Simulation summary

When PdPtSi2 (space group P4mm) is calculated with r2SCAN meta-GGA, the D_calc is 10.32 g/cm^3, the average distance from each atom to its closest neighbor is 2.431 Å, the lattice parameter a is 3.411 Å, the cell length c is 4.949 Å and the average distance from the Pt site to its 10 nearest neighbors is 2.694 Å.
We ran rVV10 on β-InSe (space group P63/mmc) (+2% uniaxial strain along [0001]) and found that its E_strain is 1.089 meV atom⁻¹ and its uniaxial tensile stress (negative in compression) is 0.551 GPa.
When AgIn (space group #221) is calculated with r2SCAN meta-GGA, the DOS within ~0.2 eV of EF is 0.374 states/eV per atom, the mean Fermi speed is 12.47 10⁵ m/s and the E − E(P4mm) is 32.36 meV atom⁻¹.
We ran DFT-LDA on V3Ir2 (space group #123) and found that its DOS within ~0.2 eV of EF is 0.976 states/eV per atom.